When V_{Sb} in GaSb (minimum-energy configuration at every charge state) is calculated with DFT-r2SCAN (remark: not checked against measurements), the lowest eigenvalue of the elastic dipole tensor in charge state +1, with the Fermi level at the VBM (positive for lattice expansion) is -10.9 eV, the middle principal elastic dipole moment at charge +1, Fermi level at VBM (sign convention: positive expands the crystal) is -1.1 eV and the highest elastic dipole principal value for the defect with charge +1, Fermi level at the top of the valence band (expansion positive) is 0.1 eV. When W_{i} in zircon (O4SiZr) (in the most stable geometry along its diffusion pathway) is calculated with DFT-HSE06 (remark: the supercell may bias an open shell's anisotropy; not checked against measurements), the lowest eigenvalue of the elastic dipole tensor in charge state +2, with the Fermi level at the VBM (positive for lattice expansion) is 14.2 eV, the middle principal elastic dipole moment at charge +2, Fermi level at VBM (sign convention: positive expands the crystal) is 14.3 eV and the highest elastic dipole principal value for the defect with charge +2, Fermi level at the top of the valence band (expansion positive) is 26.9 eV. We ran DD-r2SCAN on the (F_{N}–Zn_{Ga}) defect complex in GaN (minimum-energy configuration at every charge state) (remark: not checked against measurements) and found that its lowest eigenvalue of the elastic dipole tensor in charge state -1, with the Fermi level at the VBM (positive for lattice expansion) is -0.2 eV, its middle principal elastic dipole moment at charge -1, Fermi level at VBM (sign convention: positive expands the crystal) is 9.1 eV and its highest elastic dipole principal value for the defect with charge -1, Fermi level at the top of the valence band (expansion positive) is 15.3 eV. When the (F_{O}–Y_{Hf}) defect complex in HfO2 [Pca2_1] (minimum-energy configuration at every charge state) is calculated with DFT-HSE06 (remark: the supercell may bias an open shell's anisotropy; not checked against measurements), the lowest eigenvalue of the elastic dipole tensor in charge state +1, with the Fermi level at the VBM (positive for lattice expansion) is 5.5 eV, the middle principal elastic dipole moment at charge +1, Fermi level at VBM (sign convention: positive expands the crystal) is 9.8 eV and the highest elastic dipole principal value for the defect with charge +1, Fermi level at the top of the valence band (expansion positive) is 16.0 eV. We ran DD-r2SCAN on the (Ge_{Y}–Hf_{Y}) defect complex in cubic O3Y2 [Ia-3] (minimum-energy configuration at every charge state) (remark: the supercell may bias an open shell's anisotropy; not checked against measurements) and found that its lowest eigenvalue of the elastic dipole tensor in charge state -1, with the Fermi level at the VBM (positive for lattice expansion) is -6.7 eV, its middle principal elastic dipole moment at charge -1, Fermi level at VBM (sign convention: positive expands the crystal) is 2.6 eV and its highest elastic dipole principal value for the defect with charge -1, Fermi level at the top of the valence band (expansion positive) is 4.7 eV. When S on C's site next to vanadium (V, which isn't a vacancy) on Si's site in 4H-SiC [P63mc] (in its lowest form at each charge) is calculated with DFT-r2SCAN (remark: not checked against measurements), the minimum principal component of the elastic dipole tensor for q = 0 (positive = expansive) is 8.6 eV, the intermediate eigenvalue of the elastic dipole tensor in charge state 0 (positive for lattice expansion) is 25.4 eV and the largest principal value of the elastic dipole tensor in charge state 0 (positive for lattice expansion) is 26.3 eV. When N on O's site next to Si on Al's site in alpha-Al2O3 [R-3c] (in its lowest form at each charge) is calculated with DFT-HSE06 (remark: the supercell may bias an open shell's anisotropy; not checked against measurements), the lowest eigenvalue of the elastic dipole tensor in charge state +1, with the Fermi level at the VBM (positive for lattice expansion) is -5.0 eV, the middle principal elastic dipole moment at charge +1, Fermi level at VBM (sign convention: positive expands the crystal) is -2.2 eV and the highest elastic dipole principal value for the defect with charge +1, Fermi level at the top of the valence band (expansion positive) is 5.1 eV. We ran DFT-HSE06 on the (S_{Si}–O_{i}) defect complex in Si (minimum-energy configuration at every charge state) and found that its lowest eigenvalue of the elastic dipole tensor in charge state +2, with the Fermi level at the VBM (positive for lattice expansion) is 1.7 eV, its middle principal elastic dipole moment at charge +2, Fermi level at VBM (sign convention: positive expands the crystal) is 2.7 eV and its highest elastic dipole principal value for the defect with charge +2, Fermi level at the top of the valence band (expansion positive) is 15.7 eV. We ran DD-r2SCAN on the (F_{O}–Hf_{La}) defect complex in hexagonal La2O3 [P-3m1] (minimum-energy configuration at every charge state) (remark: not checked against measurements) and found that its lowest eigenvalue of the elastic dipole tensor in charge state +2, with the Fermi level at the VBM (positive for lattice expansion) is -8.7 eV, its middle principal elastic dipole moment at charge +2, Fermi level at VBM (sign convention: positive expands the crystal) is -6.5 eV and its highest elastic dipole principal value for the defect with charge +2, Fermi level at the top of the valence band (expansion positive) is -2.6 eV. We ran DD-r2SCAN on the (P_{Te}–V_{Te}) defect complex in TeZn (minimum-energy configuration at every charge state) (remark: not checked against measurements) and found that its lowest eigenvalue of the elastic dipole tensor in charge state +1, with the Fermi level at the VBM (positive for lattice expansion) is 1.3 eV, its middle principal elastic dipole moment at charge +1, Fermi level at VBM (sign convention: positive expands the crystal) is 1.4 eV and its highest elastic dipole principal value for the defect with charge +1, Fermi level at the top of the valence band (expansion positive) is 2.6 eV. We ran DFT-HSE06 on the (Li_{Mg}–Na_{Mg}) defect complex in MgO (minimum-energy configuration at every charge state) (remark: the supercell may bias an open shell's anisotropy; not checked against measurements) and found that its lowest eigenvalue of the elastic dipole tensor in charge state -1, with the Fermi level at the VBM (positive for lattice expansion) is 4.0 eV, its middle principal elastic dipole moment at charge -1, Fermi level at VBM (sign convention: positive expands the crystal) is 6.7 eV and its highest elastic dipole principal value for the defect with charge -1, Fermi level at the top of the valence band (expansion positive) is 8.9 eV. When the (S_{O}–V_{Zn}) defect complex in OZn (minimum-energy configuration at every charge state) is calculated with DFT-r2SCAN (remark: not checked against measurements), the lowest eigenvalue of the elastic dipole tensor in charge state +1, with the Fermi level at the VBM (positive for lattice expansion) is 5.1 eV, the middle principal elastic dipole moment at charge +1, Fermi level at VBM (sign convention: positive expands the crystal) is 8.1 eV and the highest elastic dipole principal value for the defect with charge +1, Fermi level at the top of the valence band (expansion positive) is 10.8 eV.